With SCAN, we obtain for BaO2 (Pnma) an E_f of -2.16 eV atom⁻¹. Experiment gives BaO2 (I4/mmm) a formation enthalpy of -629.7 kJ/mol (298 K). With LDA, we obtain for TaSbO5 (Amm2) (remark: doubtful: it includes the strain energy of another functional's geometry) an E_f of -2.33 eV atom⁻¹. Calculations on Ga4N3P (Imm2) with LDA (remark: doubtful: it includes the strain energy of another functional's geometry) yield an E_f of -0.21 eV atom⁻¹. With SevenNet-0 (machine-learned potential), we obtain for Ca3HgCu2O6 (P2/m) an E_f of -1.66 eV atom⁻¹. Calculations on ordered Mo0.5W0.5S2 (P-6m2) with MS2 (remark: doubtful: it includes the strain energy of another functional's geometry) yield an E_f of -0.85 eV atom⁻¹. With PBE, we obtain for InLiO (P4/mmm) an E_f of -1.12 eV atom⁻¹. With PBEsol, we obtain for W2ZnAl (P4/mmm) an E_f of 0.22 eV atom⁻¹. With PBE, we obtain for CdSnO3 (C2/m) (remark: doubtful: it includes the strain energy of another functional's geometry) an E_f of -1.22 eV atom⁻¹. Calculations on AuAs3 (P4/mmm) with PBEsol yield an E_f of 0.10 eV atom⁻¹. Calculations on ordered Ba0.5Sr0.5Pt5 (P6/mmm) with PET-MAD-S 1.6 (machine-learned potential) yield an E_f of -0.59 eV atom⁻¹. Calculations on Sn3Si5 (R3m) with r2SCAN (remark: doubtful: it includes the strain energy of another functional's geometry) yield an E_f of 0.16 eV atom⁻¹. Calculations on Li2Au3F6 (C2/m) with PBEsol (remark: doubtful: it includes the strain energy of another functional's geometry) yield an E_f of -1.21 eV atom⁻¹. Calculations on Ba3Zr2O7 (I4/mmm) with PBEsol (remark: doubtful: it includes the strain energy of another functional's geometry) yield an E_f of -3.27 eV atom⁻¹. Calculations on KAg3Li4S4 (P-43m) with PBE yield an E_f of -0.72 eV atom⁻¹. Calculations on zincblende Si0.5Ge0.5 with PBE yield an E_f of 0.03 eV atom⁻¹. With PBE, we obtain for HoTiFe11 (Imm2) an E_f of -0.08 eV atom⁻¹.